According to r²SCAN+U+rVV10, Al2TiCl8 (C2/c) has a distance to the next valence band of its spin of 0.01 eV.

At the r²SCAN+U level, VP2O7 (C2/c) shows a distance to the next valence band of its spin of 1.83 eV.

At the r2SCAN level, Ba2BiCmO6 (P21/c) shows a distance to the next valence band of its spin of 0.00 eV.

According to r²SCAN+U, VO (Pmmn) has a distance to the next valence band of its spin of 0.00 eV.

At the r²SCAN+rVV10 level, NaInPaCl6 (P-31c) shows a distance to the next valence band of its spin of 0.00 eV and a distance to the valence top of the other spin of 1.33 eV.

At the r2SCAN level, Sr2TbCu2GaO7 (Ima2) shows a distance to the next valence band of its spin of 0.00 eV.

At the r²SCAN+U level, Na2NiPtO4 (P2/m) shows a distance to the next valence band of its spin of 0.40 eV.

According to r²SCAN+U, Li2CoO3 (C2/m) has a distance to the next valence band of its spin of 0.11 eV.

According to r²SCAN+rVV10, C28H28CoN2O6 (P-1) has a distance to the next valence band of its spin of 0.37 eV and a distance to the valence top of the other spin of 0.35 eV.

According to r²SCAN+U, NaVO(PO4) (Pnma) has a distance to the next valence band of its spin of 0.00 eV.

At the r²SCAN+U level, PbCrO(BO3) (Pnma) shows a distance to the next valence band of its spin of 0.63 eV.

At the r²SCAN+U+rVV10 level, Cs2MnBr4 (Pnma) shows a distance to the next valence band of its spin of 0.00 eV.